{"compound": "AgZnPd4Ca4", "space_group": "C2/m", "method": "PET-OMAD-S (machine-learned potential)", "incompressibility [GPa]": 69}
{"compound": "Pb4MgS4Se", "space_group": "C2/m", "method": "GGA-PBEsol", "incompressibility [GPa]": 54}
{"compound": "ordered ZrIn0.5Ga0.5", "space_group": "P4/mmm", "method": "HSE", "incompressibility [GPa]": 107}
{"compound": "MgTiPt2", "space_group": "P4/mmm", "method": "PET-OMat-S (machine-learned potential)", "incompressibility [GPa]": 129}
{"compound": "ZnBeTe2", "space_group": "Pmn21", "method": "PET-MAD-S 1.6+D3(BJ) (machine-learned potential)", "incompressibility [GPa]": 52}
{"compound": "RuTe2", "space_group": "Pa-3", "system": "at 2 GPa", "method": "GGA-PBEsol", "incompressibility [GPa]": 142}
{"compound": "Sc2ZnO4", "space_group": "R3m", "method": "rigid-ion Morse (force field)", "incompressibility [GPa]": 167}
{"compound": "Ga3AlP2Sb2", "space_group": "Pmm2", "method": "optPBE-vdW", "incompressibility [GPa]": 56}
{"compound": "Pt2Ti3Si", "space_group": "P4/mmm", "method": "optB88-vdW", "incompressibility [GPa]": 175}
{"compound": "Ir2CuAgAl4", "space_group": "C222", "method": "GGA-PBEsol", "incompressibility [GPa]": 185}
{"compound": "CaK2Br4", "space_group": "C2/m", "method": "SevenNet-l3i5+D3(BJ) (machine-learned potential)", "incompressibility [GPa]": 19}
{"compound": "CrFe4Ni", "space_group": "F-43m", "method": "PET-OMat-S (machine-learned potential)", "incompressibility [GPa]": 134}